Within r2SCAN, Ce$_\text{Si}$ in zircon-type ZrSiO$_{4}$ is found to have a distance from the Ce atom to its nearest neighbour, O (charge -1) of 2.09 Å and a displacement of the Ce atom from the lattice site (charge -1) of 0.80 Å.